{"formula": "beta-gallium oxide", "sg": "C2/m", "case": "germanium replacing gallium adjacent to calcium replacing gallium (Ge(Ga)–Ca(Ga)), charge +1, spin 1/2, on the Ga site with 4 O at a mean 1.84 Å and the Ga site with 6 O at a mean 2.00 Å, about C1 symmetry, nucleus: Ga with 6 O at 1.94 to 2.09 Å, 4.4 Å from the atom with the most spin", "xc": "PBEsol on HSE06 geometries", "remark": "the isotropic part lacks core polarization", "A_iso(⁶⁹Ga) [MHz]": -11.4, "dipolar hyperfine coupling T(⁶⁹Ga) (A∥ = A_iso + 2T) [MHz]": 0.72}
{"formula": "GaN (gallium nitride)", "case": "lithium at an interstitial site adjacent to manganese replacing gallium (Li(i)–Mn(Ga)), charge +1, spin 2, about C1 symmetry, nucleus: Ga with 4 N at 1.89 to 2.01 Å and 1 Li at 2.33 Å, 3.4 Å from the atom with the most spin", "xc": "PBEsol on HSE06 geometries", "remark": "the isotropic part lacks core polarization", "A_iso(⁶⁹Ga) [MHz]": 24.1, "dipolar hyperfine coupling T(⁶⁹Ga) (A∥ = A_iso + 2T) [MHz]": 1.19}
{"formula": "GaAs (gallium arsenide)", "case": "tungsten at an interstitial site (W(i)), charge +1, spin 1/2, about C3v symmetry, nucleus: Ga with 4 As at 2.37 to 2.48 Å and 1 W at 2.74 Å, 2.74 Å from the atom with the most spin", "xc": "DFT-HSE06", "remark": "the isotropic part lacks core polarization", "A_iso(⁶⁹Ga) [MHz]": -121, "dipolar hyperfine coupling T(⁶⁹Ga) (A∥ = A_iso + 2T) [MHz]": 2.34}
{"formula": "AlN (aluminum nitride)", "case": "nitrogen self-interstitial adjacent to gallium replacing aluminum (N(i)–Ga(Al)), charge +2, spin 1/2, about C1 symmetry, nucleus: Ga with 3 N at 1.86 to 1.87 Å, part of the defect, 2.44 Å from the atom with the most spin", "xc": "DFT-HSE06", "remark": "the isotropic part lacks core polarization", "A_iso(⁶⁹Ga) [MHz]": 1.18, "dipolar hyperfine coupling T(⁶⁹Ga) (A∥ = A_iso + 2T) [MHz]": 0.24}
{"formula": "InGaZnO4 (IGZO)", "sg": "P2/m", "case": "lithium replacing zinc adjacent to aluminum replacing zinc (Li(Zn)–Al(Zn)), Ga and Zn ordered in rows, charge +1, spin 1/2, about C1 symmetry, nucleus: Ga with 4 O at 1.84 to 1.89 Å, 2.63 Å from the atom with the most spin", "xc": "PBEsol on HSE06 geometries", "remark": "the isotropic part lacks core polarization", "A_iso(⁶⁹Ga) [MHz]": -26.0, "dipolar hyperfine coupling T(⁶⁹Ga) (A∥ = A_iso + 2T) [MHz]": -0.32}
{"formula": "α-quartz silica", "case": "gallium replacing silicon adjacent to arsenic replacing silicon (Ga(Si)–As(Si)), charge +1, spin 1/2, about C1 symmetry, nucleus: Ga with 4 O at 1.75 to 1.94 Å, part of the defect, 1.94 Å from the atom with the most spin", "xc": "DD-PBE0 on HSE06 geometries", "remark": "HSE06, which gave the structure, may spread the hole too far; the isotropic part lacks core polarization", "A_iso(⁶⁹Ga) [MHz]": -57.7, "dipolar hyperfine coupling T(⁶⁹Ga) (A∥ = A_iso + 2T) [MHz]": -1.26}
{"formula": "monoclinic zirconia", "case": "niobium replacing zirconium adjacent to gallium replacing zirconium (Nb(Zr)–Ga(Zr)), charge -1, spin 1/2, about C1 symmetry, nucleus: Ga with 5 O at 1.93 to 2.09 Å, part of the defect, 3.15 Å from the atom with the most spin", "xc": "PBEsol on HSE06 geometries", "remark": "the isotropic part lacks core polarization", "A_iso(⁶⁹Ga) [MHz]": 227, "dipolar hyperfine coupling T(⁶⁹Ga) (A∥ = A_iso + 2T) [MHz]": 0.80}
{"formula": "GaP (gallium phosphide)", "case": "phosphorus-site vacancy adjacent to magnesium replacing gallium (V(P)–Mg(Ga)), charge +1, spin 1/2, about C3v symmetry, nucleus: Ga with 4 P at 2.36 to 2.39 Å, 3.67 Å from the atom with the most spin, mean of 3 alike", "xc": "DD-PBE0 on HSE06 geometries", "remark": "this charge is never the stable one; the isotropic part lacks core polarization", "A_iso(⁶⁹Ga) [MHz]": 12.0, "dipolar hyperfine coupling T(⁶⁹Ga) (A∥ = A_iso + 2T) [MHz]": 1.59}
{"formula": "MgO", "sg": "Fm-3m", "case": "Ga on Mg's site, charge 0, spin 1/2, about Oh symmetry, nucleus: Ga with 6 O at 2.16 to 2.19 Å, part of the defect and with the most spin", "xc": "PBEsol on HSE06 geometries", "remark": "this charge is never the stable one; the isotropic part lacks core polarization", "A_iso(⁶⁹Ga) [MHz]": 6500, "dipolar hyperfine coupling T(⁶⁹Ga) (A∥ = A_iso + 2T) [MHz]": 0.00}